Within r2SCAN meta-GGA, ordered PdIn<sub>0.5</sub>Al<sub>0.5</sub> (No. 4) is found to have an ε′(633 nm) of -1.9 and an optical dielectric constant (imaginary part, 633 nm) of 18.

Nb<sub>2</sub>Ru<sub>3</sub>Zr (No. 65) was studied in r2SCAN meta-GGA, where its ε′(633 nm) equals 12 and its optical dielectric constant (imaginary part, 633 nm) equals 25.

Within r2SCAN meta-GGA, Au<sub>3</sub>Ge<sub>2</sub>Sb<sub>2</sub> (No. 2) is found to have an ε′(633 nm) of -31 and an optical dielectric constant (imaginary part, 633 nm) of 21.

AgPd<sub>5</sub>Y<sub>2</sub> (No. 55) was studied in r2SCAN meta-GGA, where its ε′(633 nm) equals 14 and its optical dielectric constant (imaginary part, 633 nm) equals 25.

Mn<sub>2</sub>O<sub>2</sub>Se (No. 139) was studied in r2SCAN meta-GGA, where its ε′(633 nm) equals -5.7 and its optical dielectric constant (imaginary part, 633 nm) equals 1.7.

Al<sub>9</sub>BaIr<sub>2</sub> (No. 191) was studied in r2SCAN meta-GGA, where its ε′(633 nm) equals 18 and its optical dielectric constant (imaginary part, 633 nm) equals 30.

Within r2SCAN meta-GGA, La2Ag3Al4Sn (P-4m2) is found to have an ε′(633 nm) of -3.0 and an optical dielectric constant (imaginary part, 633 nm) of 23.

Within r2SCAN meta-GGA, AgCaInMg (No. 216) is found to have an ε′(633 nm) of -13 and an optical dielectric constant (imaginary part, 633 nm) of 16.

Within r2SCAN meta-GGA, InIrZr<sub>2</sub> (No. 123) is found to have an ε′(633 nm) of 3.3 and an optical dielectric constant (imaginary part, 633 nm) of 21.

Within r2SCAN meta-GGA, Mg4PdGa2 (Cmmm) is found to have an ε′(633 nm) of -13 and an optical dielectric constant (imaginary part, 633 nm) of 19.

MgCu2In (P63/mmc) was studied in r2SCAN meta-GGA, where its ε′(633 nm) equals -11 and its optical dielectric constant (imaginary part, 633 nm) equals 30.

Within r2SCAN meta-GGA, Ag<sub>3</sub>Au<sub>3</sub>Mg<sub>2</sub> (No. 71) is found to have an ε′(633 nm) of -20 and an optical dielectric constant (imaginary part, 633 nm) of 7.2.

Within r2SCAN meta-GGA, BaGeRuZn<sub>2</sub> (No. 123) is found to have an ε′(633 nm) of 12 and an optical dielectric constant (imaginary part, 633 nm) of 11.

Within r2SCAN meta-GGA, LaGaSi (P3m1) is found to have an ε′(633 nm) of 0.61 and an optical dielectric constant (imaginary part, 633 nm) of 18.

Ca4PdGa3 (Pmm2) was studied in r2SCAN meta-GGA, where its ε′(633 nm) equals -6.1 and its optical dielectric constant (imaginary part, 633 nm) equals 14.

Ir<sub>2</sub>MgSr<sub>2</sub> (No. 71) was studied in r2SCAN meta-GGA, where its ε′(633 nm) equals 1.3 and its optical dielectric constant (imaginary part, 633 nm) equals 13.

Within r2SCAN meta-GGA, AgGa<sub>2</sub>In<sub>2</sub>Mg<sub>5</sub> (No. 127) is found to have an ε′(633 nm) of -28 and an optical dielectric constant (imaginary part, 633 nm) of 20.

Within r2SCAN meta-GGA, ordered In<sub>0.5</sub>Ga<sub>0.5</sub>Sn (No. 123) is found to have an ε′(633 nm) of -41 and an optical dielectric constant (imaginary part, 633 nm) of 25.

In<sub>2</sub>NbPt<sub>9</sub> (No. 123) was studied in r2SCAN meta-GGA, where its ε′(633 nm) equals 8.7 and its optical dielectric constant (imaginary part, 633 nm) equals 43.

CrPt<sub>6</sub>Sn (No. 123) was studied in r2SCAN meta-GGA, where its ε′(633 nm) equals -2.0 and its optical dielectric constant (imaginary part, 633 nm) equals 30.

rutile PtO2 (P42/mnm) was studied in r2SCAN meta-GGA, where its ε′(633 nm) equals 10 and its optical dielectric constant (imaginary part, 633 nm) equals 1.1.

Within r2SCAN meta-GGA, Ge<sub>3</sub>HfLa (No. 194) is found to have an ε′(633 nm) of 8.9 and an optical dielectric constant (imaginary part, 633 nm) of 23.

Within r2SCAN meta-GGA, Al<sub>6</sub>Sc<sub>5</sub>Zr (No. 71) is found to have an ε′(633 nm) of -0.06 and an optical dielectric constant (imaginary part, 633 nm) of 30.

Ac<sub>2</sub>BrNi<sub>2</sub> (No. 166) was studied in r2SCAN+rVV10, where its ε′(633 nm) equals -0.14 and its optical dielectric constant (imaginary part, 633 nm) equals 12.